{"compound": "tin copper oxide SnCuO₂", "space_group": "P4mm", "system": "ultrathin sheet, 4-layer stack", "method": "rVV10", "mean nearest-neighbour (NN) spacing [Å]": 2.044, "thickness between the outermost atoms [Å]": 14.62, "mean interlayer distance [Å]": 4.351}
{"compound": "rock-salt PbSe", "space_group": "Fm-3m", "system": "(001) surface, 18.3 Å film", "method": "DFT-PBEsol", "mean nearest-neighbour (NN) spacing [Å]": 2.913, "height difference between the highest and lowest nuclei in the film [Å]": 15.16, "shortest interatomic distance d_min [Å]": 2.868}
{"compound": "palladium nickel germanide PdNiGe₂", "space_group": "P2₁/m", "system": "(010) facet, 5.2 Å thick layer", "method": "DFT-PBEsol", "mean nearest-neighbour (NN) spacing [Å]": 2.339, "height difference between the highest and lowest nuclei in the film [Å]": 3.419, "shortest interatomic distance d_min [Å]": 2.277}
{"compound": "PdZnAl₄ intermetallic", "space_group": "I422", "system": "(100) facet, 6.2 Å thick layer", "method": "DFT-PBE", "mean nearest-neighbour (NN) spacing [Å]": 2.554, "height difference between the highest and lowest nuclei in the film [Å]": 4.780, "shortest interatomic distance d_min [Å]": 2.546}